Relaxed structures from a DFT study of S on O's site near the interface of amorphous HfO2 on monolayer MoS2

They can include metastable forms and reference structures, such as a clean host or a free molecule. Learned potentials proposed many of the starting structures, and made any amorphous part.

A periodic cell (H8Hf46Mo16O95S33, charge +2), relaxed in r2SCAN+rVV10:
198
Lattice="12.6898 0 0 0 10.9897 0 0 0 19.6023" pbc="T T T"
S 1.282 1.403 1.512
S 4.435 1.411 1.516
S 7.614 1.407 1.487
S 10.806 1.418 1.525
S 2.858 4.145 1.537
S 6.026 4.145 1.501
S 9.227 4.139 1.509
S 12.396 4.139 1.506
S 1.291 6.895 1.49
S 4.428 6.915 1.526
S 7.619 6.903 1.484
S 10.806 6.886 1.471
S 2.879 9.662 1.5
S 6.029 9.665 1.531
S 9.213 9.676 1.501
S 12.403 9.656 1.468
Mo 7.623 3.24 3.047
Mo 6.038 5.987 3.048
Mo 9.208 5.987 3.037
Mo 12.393 5.984 3.044
Mo 1.289 8.728 3.04
Mo 7.62 8.731 3.047
Mo 10.815 8.727 3.017
Mo 2.859 0.49 3.078
Mo 6.032 0.499 3.07
Mo 9.199 0.501 3.055
Mo 12.385 0.474 3.057
Mo 1.277 3.228 3.087
Mo 4.453 3.236 3.078
Mo 10.807 3.247 3.081
Mo 2.865 5.984 3.074
Mo 4.45 8.741 3.076
S 1.25 1.379 4.613
S 4.448 1.404 4.637
S 7.615 1.419 4.618
S 10.776 1.394 4.62
S 2.879 4.156 4.646
S 6.051 4.164 4.61
S 9.202 4.169 4.614
S 12.387 4.178 4.626
S 1.281 6.905 4.614
S 4.465 6.9 4.618
S 7.627 6.904 4.598
S 10.79 6.903 4.576
S 2.857 9.64 4.628
S 9.222 9.624 4.566
S 12.394 9.618 4.58
S 6.048 9.65 4.631
H 8.833 10.184 6.698
H 11.302 7.45 6.868
O 2.369 1.939 7.067
H 8.866 3.416 7.051
O 11.969 2.616 7.267
O 11.86 10.7 7.269
H 6.326 5.486 7.41
O 12.136 7.539 7.351
O 9.061 10.841 7.368
Hf 10.665 1.206 7.474
O 1.565 4.806 7.575
O 6.659 6.374 7.615
O 3.604 6.736 7.571
O 5.363 3.945 7.784
O 8.813 2.883 7.865
O 4.291 9.915 7.864
O 1.879 9.842 7.987
Hf 1.006 2.853 8.151
Hf 3.603 4.845 8.155
Hf 3.07 0.606 8.34
O 11.052 5.012 8.265
O 5.138 1.225 8.371
Hf 12.636 9.317 8.386
Hf 0.102 5.879 8.521
O 7.512 9.088 8.519
Hf 3.222 8.316 8.622
Hf 6.593 2.693 8.683
Hf 5.94 10.327 8.92
O 1.276 7.542 9.049
O 7.448 0.803 9.339
O 1.043 1.199 9.282
O 2.944 3.188 9.293
Hf 7.19 7.154 9.279
O 10.407 0.805 9.406
O 9.094 6.476 9.351
O 10.669 8.902 9.399
Hf 9.088 10.126 9.41
Hf 9.632 4.454 9.494
O 7.5 4.391 9.603
O 5.272 8.155 9.584
O 0.644 4.241 9.946
O 3.597 5.561 10.077
O 0.41 9.703 10.339
O 3.165 0.212 10.358
O 12.133 6.549 10.389
O 11.091 3.266 10.556
O 3.022 8.311 10.748
O 5.871 2.676 10.757
Hf 10.19 7.399 10.907
O 8.416 8.558 10.859
O 5.792 10.65 10.87
O 8.537 2.685 11.052
Hf 2.428 3.987 11.06
O 6.471 6.191 11.095
Hf 1.143 0.487 11.151
Hf 4.566 6.98 11.228
Hf 0.845 7.917 11.173
Hf 10.342 1.609 11.316
O 10.147 5.382 11.317
O 8.903 10.958 11.336
Hf 7.171 1.061 11.543
Hf 7.153 4.249 11.65
Hf 12.077 4.746 11.697
S 4.697 3.265 11.932
O 1.379 5.55 11.937
Hf 4.027 10.179 11.905
O 1.661 2.313 12.033
O 11.634 8.255 12.107
O 12.022 0.737 12.154
O 5.227 8.56 12.47
O 2.055 10.248 12.482
Hf 8.268 9.255 12.802
O 3.797 6.474 13.048
O 9.283 7.377 13.009
O 1.539 7.883 13.016
O 6.973 2.443 13.122
O 8.421 4.65 13.141
O 4.564 0.501 13.206
O 9.845 1.705 13.303
O 12.299 3.581 13.349
O 7.2 10.872 13.254
O 2.956 4.001 13.537
O 9.969 9.815 13.524
O 12.133 6.132 13.598
Hf 1.869 6.073 13.94
O 6.073 5.794 14.047
Hf 11.216 0.342 14.122
Hf 1.381 2.598 14.112
Hf 11.07 7.933 14.066
Hf 5.048 7.655 14.303
Hf 8.61 2.963 14.417
O 7.177 8.247 14.398
Hf 1.643 9.441 14.373
Hf 8.107 6.263 14.468
O 12.293 9.57 14.523
O 1.754 0.541 14.638
Hf 5.957 0.833 14.556
Hf 4.718 4.407 14.626
O 3.616 9.043 14.794
O 4.877 2.443 15.249
O 1.029 4.543 15.233
Hf 11.626 4.769 15.169
O 10.032 6.137 15.172
O 12.498 1.77 15.316
O 1.427 7.497 15.346
O 3.515 5.835 15.447
O 10.255 3.263 15.53
O 7.806 4.501 15.567
O 7.581 1.743 15.65
O 5.748 10.259 15.745
O 10.237 0.521 15.799
O 9.97 8.677 15.87
O 2.343 2.59 16.064
O 5.27 7.728 16.332
O 12.056 6.543 16.369
O 7.887 6.902 16.504
O 5.323 4.522 16.631
Hf 7.116 8.85 16.642
O 1.7 9.653 16.593
Hf 1.331 0.703 16.682
Hf 3.941 9.472 16.821
Hf 11.299 2.074 17.044
O 11.935 4.085 17.14
Hf 10.247 7.093 17.123
Hf 4.266 2.378 17.192
Hf 0.885 7.715 17.221
O 8.125 10.487 17.181
O 3.377 0.489 17.304
Hf 1.307 3.966 17.255
Hf 10.316 10.169 17.344
O 12.14 0.104 17.37
Hf 7.269 5.049 17.408
Hf 3.857 5.998 17.467
Hf 7.789 1.501 17.625
O 1.694 5.907 17.799
O 3.102 7.906 17.797
O 11.677 8.449 17.909
O 5.835 1.522 18.01
O 0.626 2.196 17.979
O 3.3 3.978 18.055
O 9.822 1.235 18.194
O 7.866 3.401 18.201
O 9.243 5.618 18.215
O 5.684 9.313 18.163
O 9.024 8.478 18.251
O 5.717 6.084 18.53
H 5.872 10.134 18.641
H 9.628 4.864 18.679
H 5.877 6.847 19.099
H 8.918 8.352 19.201

A periodic cell (H8Hf46Mo16O95S33, charge +3, net moment 1 μB), relaxed in r2SCAN+rVV10:
198
Lattice="12.6898 0 0 0 10.9897 0 0 0 19.6023" pbc="T T T"
S 1.265 1.363 1.5
S 4.418 1.372 1.513
S 7.595 1.373 1.482
S 10.784 1.381 1.513
S 2.843 4.108 1.542
S 6.009 4.114 1.491
S 9.205 4.107 1.501
S 12.378 4.103 1.498
S 1.276 6.854 1.493
S 4.412 6.871 1.526
S 7.603 6.867 1.482
S 10.786 6.851 1.468
S 2.86 9.618 1.502
S 6.009 9.622 1.528
S 9.194 9.636 1.493
S 12.384 9.612 1.464
Mo 12.362 0.437 3.043
Mo 9.181 0.465 3.042
Mo 7.604 3.205 3.036
Mo 12.37 5.946 3.038
Mo 6.023 5.95 3.042
Mo 9.19 5.952 3.03
Mo 1.269 8.686 3.038
Mo 7.601 8.695 3.041
Mo 10.795 8.69 3.01
Mo 2.838 0.452 3.072
Mo 6.015 0.461 3.062
Mo 1.259 3.186 3.078
Mo 4.438 3.197 3.071
Mo 10.786 3.211 3.065
Mo 2.848 5.945 3.076
Mo 4.431 8.698 3.074
S 1.23 1.34 4.59
S 4.432 1.365 4.624
S 7.601 1.383 4.605
S 10.756 1.362 4.601
S 2.861 4.111 4.635
S 6.037 4.126 4.599
S 9.185 4.132 4.601
S 12.364 4.138 4.607
S 1.259 6.863 4.606
S 4.452 6.859 4.613
S 7.613 6.869 4.59
S 10.771 6.866 4.569
S 2.839 9.6 4.619
S 6.032 9.613 4.623
S 9.204 9.593 4.556
S 12.369 9.585 4.568
H 8.918 10.133 6.702
H 11.299 7.417 6.93
O 2.275 1.892 6.981
H 8.947 3.431 7.076
O 11.932 2.633 7.186
O 11.847 10.741 7.209
O 12.166 7.552 7.335
H 6.36 5.494 7.405
O 9.079 10.822 7.357
Hf 10.627 1.235 7.505
O 1.584 4.849 7.555
O 6.679 6.402 7.56
O 3.574 6.797 7.562
O 5.387 4.002 7.752
O 8.91 2.87 7.872
O 4.28 9.965 7.854
O 1.874 9.936 7.997
Hf 0.967 2.899 8.054
Hf 3.643 4.897 8.115
Hf 3.09 0.7 8.337
O 5.156 1.242 8.293
O 11.141 5.059 8.306
Hf 12.624 9.372 8.333
O 7.53 9.064 8.527
Hf 0.17 5.941 8.582
Hf 3.215 8.384 8.617
Hf 6.591 2.704 8.689
Hf 5.963 10.332 8.866
O 3.009 3.131 9.136
O 1.261 7.663 9.07
O 7.475 0.785 9.287
O 1.01 1.359 9.324
O 9.148 6.517 9.33
Hf 7.218 7.111 9.262
O 10.434 0.793 9.424
O 10.699 8.891 9.379
Hf 9.104 10.105 9.418
O 7.571 4.473 9.542
Hf 9.686 4.479 9.505
O 5.265 8.142 9.553
O 0.702 4.278 9.914
O 3.597 5.515 10.072
O 0.337 9.853 10.276
O 3.11 0.276 10.363
O 12.268 6.573 10.512
O 5.975 2.724 10.616
O 11.147 3.263 10.572
O 3.027 8.345 10.745
O 5.718 10.708 10.792
Hf 2.456 3.877 10.904
Hf 10.231 7.397 10.924
O 8.459 8.555 10.864
O 8.583 2.725 11.033
Hf 1.114 0.554 11.143
O 6.44 6.172 11.06
Hf 4.568 6.998 11.212
Hf 0.827 8.135 11.184
Hf 10.336 1.629 11.323
O 10.178 5.389 11.29
O 8.886 10.977 11.323
Hf 7.123 1.105 11.453
Hf 7.111 4.216 11.551
Hf 12.124 4.736 11.752
Hf 4.002 10.209 11.868
O 1.731 2.323 12.103
O 11.617 8.37 12.116
O 12.027 0.778 12.199
O 1.479 5.189 12.176
O 5.269 8.623 12.394
O 1.952 10.127 12.403
S 4.39 3.501 12.522
Hf 8.289 9.311 12.78
O 9.289 7.391 13.022
O 1.418 7.762 13.032
O 6.932 2.434 13.076
O 8.337 4.657 13.133
O 3.803 6.635 13.07
O 4.445 0.501 13.228
O 7.112 10.871 13.157
O 9.814 1.694 13.316
O 12.232 3.507 13.392
O 11.891 6.057 13.448
O 9.967 9.837 13.564
O 3.301 3.934 13.804
Hf 2.075 6.043 13.979
O 6.066 5.986 14.034
Hf 11.215 0.333 14.126
Hf 1.353 2.569 14.148
Hf 11.089 7.912 14.081
Hf 5.109 7.802 14.264
Hf 1.636 9.392 14.349
Hf 8.57 2.957 14.367
Hf 8.086 6.299 14.419
O 7.232 8.335 14.402
Hf 5.92 0.841 14.497
O 1.691 0.507 14.624
O 12.293 9.548 14.574
O 3.621 9.126 14.774
Hf 5.13 4.426 14.951
Hf 11.599 4.749 15.071
O 1.066 4.53 15.162
O 9.93 6.004 15.23
O 12.481 1.782 15.341
O 4.94 2.411 15.414
O 1.613 7.461 15.355
O 10.171 3.28 15.54
O 7.418 4.461 15.497
O 7.58 1.715 15.606
O 3.661 5.748 15.562
O 5.773 10.3 15.729
O 10.242 0.53 15.817
O 9.905 8.665 15.873
O 12.025 6.742 16.044
O 2.31 2.535 16.092
O 5.307 7.818 16.299
O 7.871 6.877 16.484
Hf 7.152 8.869 16.606
O 1.687 9.631 16.588
Hf 1.294 0.679 16.69
Hf 3.953 9.454 16.824
Hf 11.257 2.101 17.041
O 5.326 4.442 16.964
O 11.91 4.176 17.076
Hf 10.239 7.069 17.078
Hf 1.274 3.956 17.223
Hf 0.875 7.721 17.16
O 8.141 10.503 17.209
Hf 4.238 2.32 17.299
Hf 10.297 10.167 17.342
O 12.122 0.091 17.395
O 3.343 0.456 17.367
Hf 7.282 5.09 17.456
Hf 7.783 1.513 17.584
Hf 3.809 5.958 17.566
O 1.622 5.912 17.775
O 3.123 7.89 17.822
O 11.679 8.366 17.904
O 0.54 2.223 17.968
O 5.854 1.526 18.1
O 7.949 3.418 18.14
O 3.197 3.944 18.119
O 9.812 1.243 18.205
O 9.015 8.453 18.226
O 5.71 9.352 18.154
O 9.247 5.662 18.273
O 5.743 6.221 18.542
H 5.897 10.198 18.588
H 9.638 4.872 18.665
H 5.888 7.103 18.914
H 8.899 8.26 19.162

A periodic cell (H8Hf46Mo16O95S33), relaxed in r2SCAN+rVV10:
198
Lattice="12.6898 0 0 0 10.9897 0 0 0 19.6023" pbc="T T T"
S 1.382 1.397 1.529
S 4.527 1.403 1.539
S 7.696 1.398 1.498
S 10.902 1.404 1.522
S 6.11 4.14 1.518
S 9.315 4.125 1.508
S 12.497 4.13 1.519
S 1.391 6.886 1.522
S 7.701 6.888 1.492
S 10.903 6.871 1.473
S 6.115 9.649 1.54
S 12.509 9.642 1.479
S 2.973 9.652 1.528
S 9.311 9.665 1.502
S 2.956 4.141 1.57
S 4.514 6.908 1.56
Mo 9.3 5.976 3.037
Mo 10.913 8.713 3.017
Mo 2.952 0.482 3.102
Mo 6.125 0.486 3.086
Mo 9.293 0.492 3.055
Mo 12.479 0.465 3.066
Mo 1.37 3.219 3.108
Mo 4.548 3.227 3.106
Mo 7.714 3.23 3.055
Mo 10.9 3.234 3.081
Mo 2.958 5.976 3.113
Mo 6.13 5.979 3.069
Mo 12.484 5.972 3.061
Mo 1.383 8.719 3.066
Mo 4.545 8.732 3.103
Mo 7.712 8.719 3.051
S 1.339 1.371 4.636
S 7.714 1.408 4.627
S 10.868 1.382 4.623
S 6.151 4.154 4.63
S 9.298 4.159 4.614
S 12.47 4.163 4.641
S 1.365 6.895 4.644
S 4.565 6.894 4.65
S 7.728 6.896 4.607
S 10.876 6.893 4.581
S 6.151 9.639 4.649
S 9.321 9.611 4.556
S 12.478 9.609 4.592
S 4.545 1.392 4.66
S 2.97 4.141 4.677
S 2.949 9.633 4.655
H 9.054 10.068 6.667
H 11.303 7.396 6.969
O 2.451 1.886 7.145
H 9.083 3.335 7.058
O 12.093 2.539 7.263
O 11.956 10.627 7.276
O 9.196 10.754 7.329
H 6.321 5.396 7.379
O 12.175 7.483 7.375
Hf 10.765 1.153 7.521
O 6.655 6.303 7.501
O 3.595 6.663 7.458
O 1.588 4.736 7.579
O 5.339 3.864 7.736
O 9.023 2.77 7.848
O 4.31 9.726 7.849
O 1.925 9.712 8.017
O 5.177 1.042 8.217
Hf 1.084 2.794 8.238
Hf 3.622 4.797 8.157
Hf 3.102 0.432 8.315
O 11.104 4.942 8.251
O 7.574 8.956 8.447
Hf 12.671 9.253 8.442
Hf 6.601 2.543 8.563
Hf 0.143 5.813 8.551
Hf 3.283 8.128 8.685
Hf 5.986 10.169 8.842
O 1.307 7.468 9.099
O 7.522 0.633 9.202
Hf 7.214 7.02 9.207
O 1.045 1.123 9.313
O 9.161 6.442 9.319
O 10.491 0.718 9.427
O 2.98 3.219 9.41
O 7.565 4.409 9.404
O 10.711 8.849 9.403
Hf 9.105 10.063 9.388
Hf 9.667 4.397 9.481
O 5.299 8.014 9.582
O 0.692 4.246 9.989
O 3.55 5.709 9.97
O 3.162 0.145 10.321
O 6.078 2.534 10.426
O 12.117 6.519 10.398
O 0.453 9.659 10.393
O 11.169 3.218 10.547
O 8.434 8.55 10.823
O 5.794 10.566 10.769
O 8.634 2.685 10.943
Hf 10.174 7.36 10.911
O 3.064 8.245 10.853
O 6.587 6.205 11.043
Hf 1.153 0.471 11.202
Hf 2.49 4.009 11.173
Hf 0.866 7.85 11.215
Hf 10.35 1.581 11.303
O 10.149 5.324 11.334
O 8.899 10.949 11.3
Hf 7.127 1.047 11.39
Hf 7.127 4.168 11.427
Hf 4.618 6.826 11.351
Hf 12.084 4.722 11.68
Hf 4.034 10.117 11.836
O 1.376 5.62 11.952
O 1.691 2.328 12.064
S 4.794 4.196 12.143
O 11.601 8.229 12.117
O 12.037 0.741 12.206
O 5.283 8.538 12.448
O 2.093 10.273 12.527
Hf 8.225 9.292 12.755
O 4.518 0.568 13.048
O 6.945 2.405 12.979
O 9.235 7.397 12.993
O 8.22 4.702 13.085
O 1.426 7.941 13.088
O 7.112 10.873 13.165
O 9.815 1.743 13.28
O 3.698 6.646 13.263
O 12.263 3.618 13.372
O 9.918 9.849 13.518
O 2.651 4.13 13.717
O 12.111 6.169 13.68
Hf 1.726 6.12 14.033
Hf 11.006 7.977 14.06
Hf 11.144 0.385 14.152
Hf 1.288 2.65 14.16
Hf 8.513 3.026 14.31
O 5.953 5.994 14.316
Hf 5.867 0.918 14.418
Hf 8.008 6.304 14.432
Hf 5.023 7.834 14.35
O 7.185 8.346 14.418
Hf 1.57 9.499 14.412
Hf 4.524 4.545 14.629
O 12.213 9.62 14.554
O 1.676 0.586 14.685
O 3.521 9.133 14.865
O 4.755 2.532 15.172
Hf 11.508 4.821 15.229
O 9.949 6.219 15.175
O 12.406 1.8 15.361
O 0.855 4.604 15.375
O 1.3 7.572 15.426
O 10.152 3.295 15.495
O 7.767 4.546 15.547
O 7.482 1.818 15.554
O 3.298 5.838 15.62
O 5.695 10.334 15.64
O 10.14 0.569 15.818
O 9.888 8.755 15.896
O 2.227 2.645 16.129
O 5.215 7.864 16.395
O 11.941 6.566 16.479
O 7.813 6.965 16.508
Hf 7.052 8.94 16.604
Hf 1.241 0.756 16.729
O 5.226 4.532 16.689
O 1.602 9.712 16.672
Hf 3.856 9.531 16.874
Hf 11.189 2.119 17.059
Hf 4.189 2.465 17.141
Hf 10.122 7.157 17.135
O 11.775 4.112 17.218
O 8.044 10.574 17.187
O 3.301 0.559 17.323
Hf 1.174 4.023 17.331
Hf 0.774 7.764 17.292
O 12.033 0.156 17.416
Hf 7.169 5.107 17.362
Hf 10.217 10.223 17.369
Hf 7.709 1.592 17.523
Hf 3.735 6.008 17.556
O 1.564 5.956 17.936
O 3.019 7.949 17.852
O 5.766 1.585 17.957
O 0.509 2.24 18.033
O 11.556 8.515 17.96
O 3.19 4.004 18.113
O 5.612 9.531 18.148
O 9.708 1.313 18.21
O 7.779 3.471 18.182
O 9.138 5.685 18.246
O 8.893 8.547 18.266
O 5.653 6.157 18.544
H 5.79 10.422 18.49
H 9.53 4.898 18.642
H 5.829 6.98 19.016
H 8.76 8.395 19.206

A periodic cell (H8Hf46Mo16O95S33, charge +2), relaxed in r2SCAN+rVV10:
198
Lattice="12.6898 0 0 0 10.9897 0 0 0 19.6023" pbc="T T T"
S 1.251 1.392 1.499
S 4.404 1.4 1.508
S 7.587 1.397 1.483
S 10.774 1.409 1.518
S 2.828 4.136 1.536
S 5.999 4.136 1.49
S 9.199 4.131 1.508
S 12.366 4.129 1.499
S 1.262 6.883 1.485
S 4.398 6.899 1.517
S 7.595 6.892 1.482
S 10.776 6.875 1.469
S 2.848 9.649 1.491
S 12.37 9.642 1.46
S 5.999 9.653 1.526
S 9.183 9.664 1.493
Mo 9.169 0.49 3.049
Mo 12.352 0.463 3.045
Mo 7.595 3.229 3.042
Mo 6.01 5.977 3.039
Mo 9.181 5.977 3.037
Mo 12.364 5.974 3.039
Mo 1.259 8.717 3.032
Mo 7.59 8.72 3.042
Mo 10.785 8.715 3.012
Mo 2.827 0.478 3.067
Mo 6.003 0.489 3.062
Mo 1.246 3.216 3.078
Mo 4.425 3.225 3.07
Mo 10.778 3.236 3.076
Mo 2.835 5.974 3.071
Mo 4.419 8.728 3.068
S 1.216 1.364 4.597
S 4.417 1.392 4.627
S 7.586 1.407 4.613
S 10.747 1.384 4.614
S 2.851 4.143 4.64
S 6.021 4.153 4.601
S 9.174 4.156 4.611
S 12.36 4.167 4.618
S 1.252 6.896 4.608
S 4.437 6.888 4.611
S 7.597 6.894 4.593
S 10.764 6.894 4.576
S 2.826 9.63 4.62
S 6.016 9.64 4.623
S 9.192 9.614 4.559
S 12.363 9.609 4.572
H 8.916 10.142 6.694
H 11.377 7.424 6.851
O 2.291 1.897 7.013
H 8.938 3.429 7.075
O 11.934 2.648 7.227
O 11.865 10.758 7.239
O 12.198 7.557 7.345
H 6.366 5.495 7.404
O 9.091 10.812 7.368
Hf 10.631 1.242 7.494
O 1.592 4.85 7.579
O 6.675 6.4 7.586
O 3.582 6.798 7.587
O 5.396 4.001 7.772
O 8.906 2.88 7.88
O 4.289 9.963 7.871
O 1.885 9.937 8.021
Hf 0.98 2.899 8.07
Hf 3.65 4.896 8.123
O 5.167 1.242 8.311
O 11.148 5.068 8.324
Hf 12.635 9.376 8.342
Hf 3.101 0.701 8.352
O 7.537 9.063 8.541
Hf 0.179 5.946 8.592
Hf 3.224 8.385 8.634
Hf 6.602 2.705 8.696
Hf 5.972 10.333 8.877
O 1.272 7.661 9.095
O 3.024 3.138 9.161
O 7.484 0.783 9.298
O 1.024 1.363 9.346
O 9.153 6.517 9.344
Hf 7.225 7.113 9.277
O 10.427 0.805 9.423
O 10.71 8.893 9.393
Hf 9.115 10.107 9.42
Hf 9.693 4.48 9.513
O 7.578 4.474 9.559
O 5.274 8.143 9.572
O 0.709 4.282 9.935
O 3.603 5.52 10.085
O 0.345 9.856 10.29
O 3.122 0.279 10.382
O 12.273 6.576 10.525
O 5.986 2.721 10.627
O 11.153 3.265 10.584
O 3.038 8.348 10.764
O 5.728 10.706 10.805
Hf 2.467 3.884 10.92
Hf 10.239 7.398 10.933
O 8.467 8.555 10.875
O 8.59 2.722 11.043
O 6.449 6.172 11.077
Hf 1.127 0.556 11.158
Hf 4.576 6.995 11.225
Hf 0.834 8.137 11.198
Hf 10.344 1.627 11.325
O 10.185 5.389 11.301
O 8.895 10.975 11.332
Hf 7.134 1.104 11.462
Hf 7.117 4.214 11.562
Hf 12.132 4.739 11.76
Hf 4.011 10.204 11.88
O 1.739 2.324 12.118
O 11.623 8.37 12.129
O 12.033 0.779 12.205
O 1.484 5.195 12.192
O 5.282 8.622 12.406
O 1.96 10.124 12.417
S 4.4 3.5 12.533
Hf 8.295 9.308 12.788
O 9.296 7.389 13.031
O 1.426 7.762 13.045
O 6.942 2.43 13.086
O 8.346 4.654 13.142
O 3.81 6.638 13.083
O 4.452 0.491 13.245
O 7.121 10.87 13.168
O 9.821 1.692 13.322
O 12.239 3.51 13.401
O 11.897 6.059 13.46
O 9.973 9.836 13.57
O 3.304 3.94 13.814
Hf 2.084 6.043 13.993
O 6.072 5.984 14.043
Hf 11.222 0.332 14.132
Hf 11.093 7.911 14.093
Hf 1.359 2.571 14.159
Hf 5.119 7.801 14.275
Hf 8.576 2.952 14.378
Hf 8.093 6.295 14.428
O 7.241 8.33 14.41
Hf 1.642 9.39 14.362
Hf 5.928 0.838 14.511
O 1.697 0.505 14.632
O 12.298 9.547 14.58
O 3.626 9.121 14.786
Hf 5.134 4.424 14.96
Hf 11.606 4.748 15.083
O 1.072 4.53 15.173
O 9.938 6.002 15.239
O 12.485 1.781 15.344
O 4.944 2.408 15.42
O 1.612 7.46 15.367
O 10.178 3.279 15.545
O 7.424 4.458 15.503
O 7.587 1.711 15.619
O 3.669 5.748 15.575
O 5.78 10.294 15.737
O 10.249 0.526 15.819
O 9.912 8.658 15.877
O 2.314 2.533 16.099
O 12.032 6.734 16.062
O 5.317 7.815 16.303
O 7.879 6.87 16.49
Hf 7.161 8.86 16.622
O 1.692 9.629 16.598
Hf 1.301 0.677 16.698
Hf 3.963 9.451 16.836
Hf 11.262 2.097 17.049
O 5.334 4.435 16.97
O 11.916 4.171 17.083
Hf 10.247 7.068 17.091
Hf 1.279 3.953 17.234
Hf 0.882 7.719 17.176
O 8.148 10.499 17.204
Hf 4.244 2.319 17.308
O 12.128 0.089 17.393
O 3.351 0.453 17.368
Hf 10.303 10.166 17.351
Hf 7.292 5.082 17.466
Hf 7.787 1.504 17.602
Hf 3.817 5.952 17.583
O 1.627 5.909 17.782
O 3.127 7.885 17.82
O 11.682 8.371 17.905
O 0.544 2.218 17.97
O 5.858 1.527 18.099
O 7.966 3.41 18.133
O 3.203 3.943 18.119
O 9.82 1.23 18.204
O 9.017 8.454 18.228
O 5.719 9.329 18.159
O 9.251 5.658 18.274
O 5.753 6.209 18.539
H 9.637 4.895 18.721
H 5.907 10.14 18.654
H 5.904 7.06 18.972
H 8.899 8.286 19.17
